Computed values

* indium monosulfide, ultrathin sheet: HSE06@PBE calculated bandgap 2.47 eV
* TiMo<sub>2</sub>NbO<sub>8</sub> in Immm, no. 71, in the TiV<sub>2</sub>NbO<sub>8</sub> lattice: DFT (r2SCAN) calculated bandgap 0.00 eV
* ordered HgTe<sub>0.5</sub>S<sub>0.5</sub> in R-3m, no. 166, in the Ga<sub>2</sub>TeS lattice: SCAN calculated bandgap 0.00 eV
* thortveitite-type indium disilicate: hybrid DFT (HSE06) calculated bandgap 4.77 eV